Calculated properties

AlAs2K2Na in Ibam by r2SCAN → density 2.84 g/cm³, energy above competing phases -62 meV/atom, cohesive energy 2.75 eV/atom [experiment: density 2.85 g/cm³ (orthorhombic, X-ray density)]
Li2Sr2Zn15 in R-3m, (0001) facet by r2SCAN (remark: on the SrZn3 side of (0001), next to Li, Sr and Zn) → barrier to splitting adsorbed N2 in r2SCAN 1.82 eV, barrier to splitting gaseous N2 in r2SCAN 1.64 eV, energy of N2's fragments side by side in r2SCAN -0.13 eV, transition-state energy for splitting N2 in r2SCAN 1.644 eV
RbTe2Y in P6_3/mmc by r2SCAN+rVV10 → density 4.83 g/cm³, energy above competing phases -138 meV/atom, cohesive energy 4.19 eV/atom
F5MgMn in P-1 by r2SCAN+rVV10 → net moment 0.0 μB per atom
tetragonal AgInSe2 by HSE06 → calculated least direct gap 0.92 eV, calculated band gap with spin-orbit coupling 0.86 eV [experiment: band gap 1.2 eV (chalcopyrite, 298 K), band gap 1.2 eV (chalcopyrite, direct)]
Ga2Gd3Pd6 in Im-3m by r2SCAN → largest atomic moment 7.14 μB, magnetisation 1.23 T, size of the spin polarisation at Fermi level 2 %, lead of parallel spins over the best other order 4 meV per magnetic atom
Pd5Sn7 in C2, (001) facet by the study of adsorption in HSE06 (starting from r2SCAN's structures) → adsorption energy of H by HSE06 0.07 eV, adsorption energy of CO by HSE06 -0.725 eV, adsorption energy of H less that of CO by HSE06 0.80 eV
Ca3MgO4 in Cmmm, interstitial Br atom by the study of a defect (r2SCAN, against HSE06's band edges) → defect's formation energy in mid-gap, under the growth that favours it 5.66 eV, interstitial's formation energy in mid-gap, from its element 4.58 eV
rutile-type O2Si, (210) facet by r2SCAN → surface energy 1.7 J/m² [experiment: O2Si (phase not stated): mean surface energy 0.307 J/m² (silica)]
La17O36Sn6Ti in P1 by r2SCAN → density 5.90 g/cm³, energy above competing phases 131 meV/atom, cohesive energy 6.33 eV/atom
BaHo8Cu8Pb7 in Fmm2, no spin by r2SCAN → energy of formation -0.3 eV per atom
ZrMo2O8 in C2/c by r2SCAN+rVV10 → electrons' distance to the next band at their edge 0.23 eV, holes' least distance to the next band, among the states near their edge 0.00 eV, hole mass in the lightest direction 2.30 mₑ, hole mass in the heaviest direction 5.59 mₑ, distance from the holes' edge to the other spin's 0.00 eV, holes' distance to the next band at their edge 0.06 eV